First-principles data

PET-OMat-S (machine-learned potential) predicts that hafnium tantalum niobium carbide (HfTaNbC3) (P3m1) has a volume of 11.7 Å³/atom.

DFT-PBEsol predicts that titanium tantalum vanadium silicide (Ti2TaVSi4) (Pmmm) has a volume of 14.1 Å³/atom.

SevenNet-0 (machine-learned potential) predicts that InSc4N5 (R3m) (remark: without LO-TO splitting) has a top optical phonon of 626 cm-1.

DFT-PBE predicts that bismuth ruthenium aluminum oxide (Bi2RuAlO6) (R-3) has a calculated band gap of 0.00 eV.

MACE-MPA-0 (machine-learned potential) predicts that NiCuAl2 intermetallic (P4/mmm) (-1% biaxial strain in the (001) plane) has a volume of 12.5 Å³/atom.

DFT-PBE predicts that Ta5As6 (P63/mcm) (on the lattice of Ta5P6) has a density of states within about 0.4 eV of the Fermi level of 0.451 states/eV per atom.

SevenNet-0 (machine-learned potential) predicts that Sr2Zr2O3Te3 (Pmmm) (remark: without LO-TO splitting) has a top optical phonon of 834 cm-1.

DFT-PBEsol gives PtFe intermetallic (R-3m) a density of states within about 0.2 eV of the Fermi level of 0.821 states/eV per atom, a mean Fermi velocity of 4.235 10⁵ m/s, a spin polarisation near the Fermi level of -53.79 % and a largest spin moment on one atom of 2.933 μB. Experimentally, PtFe (CuAuI type, P4/mmm) has an ordered moment of 2.8 μB (for Fe, 300 K, ordered, moment parallel to c, neutron diffraction).